a-InGaZnO4 (low density, 5.24 g/cc), O atom (neighbours Ga at 1.87 Å (which has 4 O), In at 2.03 Å (5 O), In at 2.19 Å (5 O); 2.39 Å from the defect) at an O vacancy (charge +2; the missing O was bonded to 1 In and 2 Zn; nearest metals Zn at 2.2 Å, In at 2.4 Å, Zn at 3.0 Å, Ga at 3.1 Å and Ga at 3.2 Å), broadened by 1 eV, energy scale aligned to the experimental peak of ZnO by r2SCAN with half a core hole (remark: not checked against measurements; a learned potential made the glass) -> peak cross-section of the O K-edge absorption (1st of 3 peaks) 0.83 Mb, peak cross-section of the O K-edge absorption (2nd of 3 peaks) 0.97 Mb, peak cross-section of the O K-edge absorption (3rd of 3 peaks) 0.90 Mb
amorphous ternary oxide containing gallium and zinc in a mole ratio of 2 to 1, O atom (neighbours Ga at 1.89 Å (which has 4 O), Ga at 1.96 Å (5 O), Ga at 2.17 Å (5 O), Ga at 2.18 Å (5 O)), quenched, defect-free, sample ID 2, 1 eV broadening applied, energy calibrant: measured ZnO peak by r2SCAN with half a core hole (remark: not checked against measurements; a learned potential made the glass) -> peak cross-section of the O K-edge absorption (1st of 3 peaks) 1.33 Mb, peak cross-section of the O K-edge absorption (2nd of 3 peaks) 0.83 Mb, peak cross-section of the O K-edge absorption (3rd of 3 peaks) 0.50 Mb
amorphous ternary oxide containing indium and zinc in a mole ratio of 5 to 1, O atom (neighbours In at 2.17 Å (which has 5 O), In at 2.19 Å (6 O), In at 2.26 Å (5 O), In at 2.28 Å (5 O)), quenched, defect-free, sample ID 1, 1 eV broadening applied, energy calibrant: measured ZnO peak by r2SCAN with half a core hole (remark: not checked against measurements; a learned potential made the glass) -> peak cross-section of the O K-edge absorption (1st of 3 peaks) 1.24 Mb, peak cross-section of the O K-edge absorption (2nd of 3 peaks) 0.72 Mb, peak cross-section of the O K-edge absorption (3rd of 3 peaks) 0.99 Mb
amorphous phase of In-Ga-Zn-O with 3:2:1 cation stoichiometry, mean spectrum of 8 random O atoms, quenched, defect-free, sample ID 1, 1 eV broadening applied, energy calibrant: measured ZnO peak by r2SCAN with a full core hole (remark: not checked against measurements; a learned potential made the glass) -> peak cross-section of the O K-edge absorption (1st of 2 peaks) 0.83 Mb, peak cross-section of the O K-edge absorption (2nd of 2 peaks) 0.76 Mb
amorphous ternary oxide containing indium and zinc in a mole ratio of 1 to 2, O atom (neighbours In at 2.06 Å (which has 5 O), In at 2.08 Å (4 O), In at 2.09 Å (5 O)), quenched, defect-free, sample ID 2, 1 eV broadening applied, energy calibrant: measured ZnO peak by r2SCAN with a full core hole (remark: not checked against measurements; a learned potential made the glass) -> peak cross-section of the O K-edge absorption (1st of 2 peaks) 1.03 Mb, peak cross-section of the O K-edge absorption (2nd of 2 peaks) 0.83 Mb
amorphous ternary oxide containing indium and gallium in a mole ratio of 1 to 5, O atom (neighbours Ga at 1.85 Å (which has 4 O), Ga at 1.86 Å (4 O), In at 2.18 Å (6 O)), quenched, defect-free, sample ID 6, 1 eV broadening applied, energy calibrant: measured ZnO peak by LAK with a full core hole on r2SCAN geometries (remark: not checked against measurements; a learned potential made the glass) -> peak cross-section of the O K-edge absorption (1st of 3 peaks) 1.11 Mb, peak cross-section of the O K-edge absorption (2nd of 3 peaks) 0.97 Mb, peak cross-section of the O K-edge absorption (3rd of 3 peaks) 0.35 Mb
amorphous phase of In-Ga-Zn-O with 2:3:1 cation stoichiometry, O atom (of a hydroxyl; neighbours Ga at 1.86 Å (which has 4 O), In at 2.11 Å (6 O); H at 1.023 Å; 1.02 Å from the defect) at interstitial H (charge +1; as a hydroxyl; nearest metals Ga at 2.3 Å, In at 2.6 Å, In at 2.7 Å, In at 2.9 Å and In at 2.9 Å), broadened by 1 eV, energy scale aligned to the experimental peak of ZnO by r2SCAN with a full core hole (remark: not checked against measurements; a learned potential made the glass) -> peak cross-section of the O K-edge absorption (1st of 3 peaks) 0.71 Mb, peak cross-section of the O K-edge absorption (2nd of 3 peaks) 0.83 Mb, peak cross-section of the O K-edge absorption (3rd of 3 peaks) 1.90 Mb
amorphous phase of In-Ga-Zn-O with 2:1:3 cation stoichiometry, O atom (neighbours Zn at 1.97 Å (which has 4 O), In at 2.10 Å (5 O), In at 2.13 Å (6 O), Zn at 2.19 Å (5 O)), quenched, defect-free, sample ID 6, 1 eV broadening applied, energy calibrant: measured ZnO peak by r2SCAN with half a core hole (remark: not checked against measurements; a learned potential made the glass) -> peak cross-section of the O K-edge absorption (1st of 3 peaks) 1.28 Mb, peak cross-section of the O K-edge absorption (2nd of 3 peaks) 0.99 Mb, peak cross-section of the O K-edge absorption (3rd of 3 peaks) 0.45 Mb
amorphous phase of In-Ga-Zn-O with 1:4:1 cation stoichiometry, O atom (neighbours Ga at 1.86 Å (which has 4 O), Ga at 1.97 Å (5 O), In at 2.06 Å (5 O)), quenched, defect-free, sample ID 3, 1 eV broadening applied, energy calibrant: measured ZnO peak by r2SCAN with a full core hole (remark: not checked against measurements; a learned potential made the glass) -> peak cross-section of the O K-edge absorption (the only peak) 1.17 Mb
amorphous ternary oxide containing indium and gallium in a mole ratio of 1 to 1, O atom (neighbours Ga at 1.82 Å (which has 4 O), In at 2.07 Å (5 O), In at 2.09 Å (6 O)), quenched, defect-free, sample ID 7, 1 eV broadening applied, energy calibrant: measured ZnO peak by r2SCAN with half a core hole (remark: not checked against measurements; a learned potential made the glass) -> peak cross-section of the O K-edge absorption (1st of 4 peaks) 0.87 Mb, peak cross-section of the O K-edge absorption (2nd of 4 peaks) 0.97 Mb, peak cross-section of the O K-edge absorption (3rd of 4 peaks) 0.39 Mb, peak cross-section of the O K-edge absorption (4th of 4 peaks) 0.41 Mb
amorphous ternary oxide containing indium and zinc in a mole ratio of 2 to 1, O atom (neighbours In at 2.08 Å (which has 6 O), In at 2.12 Å (5 O), In at 2.14 Å (5 O)), quenched, defect-free, sample ID 4, 1 eV broadening applied, energy calibrant: measured ZnO peak by LAK with a full core hole on r2SCAN geometries (remark: not checked against measurements; a learned potential made the glass) -> peak cross-section of the O K-edge absorption (1st of 2 peaks) 1.03 Mb, peak cross-section of the O K-edge absorption (2nd of 2 peaks) 0.65 Mb
amorphous phase of In-Ga-Zn-O with 10:1:1 cation stoichiometry, O atom (neighbours Ga at 1.87 Å (which has 4 O), Zn at 1.89 Å (4 O), In at 2.24 Å (5 O), In at 2.55 Å (5 O)), quenched, defect-free, sample ID 7, 1 eV broadening applied, energy calibrant: measured ZnO peak by r2SCAN with half a core hole (remark: not checked against measurements; a learned potential made the glass) -> peak cross-section of the O K-edge absorption (1st of 3 peaks) 1.28 Mb, peak cross-section of the O K-edge absorption (2nd of 3 peaks) 1.01 Mb, peak cross-section of the O K-edge absorption (3rd of 3 peaks) 0.55 Mb